Calculated properties

S-doped (10-13)[1-210] symmetric tilt GB in hcp Ru, Γ = 1/0.67 atoms/nm²; r2SCAN meta-GGA (remark: not checked against measurements; the host has moments that may be an artifact); ΔE_seg,FS from substitutional bulk Ru, minimum-energy site on either fracture surface, negative if bound -4.93 eV
non-crystalline In2O3, O atom (bonded to 2 In; to 3 In without the defect; 1.49 Å from the defect) at interstitial H (charge -1; as a hydroxyl; nearest metals In at 2.3 Å, In at 2.7 Å, In at 2.7 Å, In at 2.8 Å and In at 3.1 Å); HSE06 on r2SCAN geometries (remark: such values missed their lab check; a learned potential made the glass; it may ionize in a larger cell; metals trap two of the electrons, and in HSE06 such forms are almost never as stable as charge +1; includes a lasting rearrangement of the glass); ¹⁷O quadrupole coupling constant (C_Q) -4.56 MHz
monoclinic ZrO2 in No. 14, Cl-for-O substitution complexed with a N-for-O substitution, charge +1, spin 1/2, on the O site with 3 Zr at a mean 2.09 Å and the O site with 3 Zr at a mean 2.09 Å, about C1 symmetry, nucleus: O with 3 Zr at 2.10 to 2.13 Å, 2.72 Å from the atom with the most spin; HSE06 hybrid DFT (remark: this charge is never the stable one); isotropic hyperfine interaction with the oxygen-17 nucleus -17.9 MHz; ¹⁷O dipolar hyperfine coupling T (A∥ = a_iso + 2T) -6.24 MHz; ¹⁷O nuclear quadrupole coupling e²Qq/h 1.55 MHz; asymmetry parameter of the electric-field-gradient (EFG) tensor 0.84; spin-up minus spin-down electron count in the atom's Voronoi cell 0.038 electrons; s-projected spin magnetization within the atom's PAW sphere 0.002 electrons
gaseous TeCl(OMe), name: chloro(methoxo)tellurium; binary-encounter-Bethe (BEB) theory on Hartree-Fock orbitals with an ωB97M-V threshold (remark: this method missed its lab check); σ_max (total electron-impact ionization) 11.9 Å²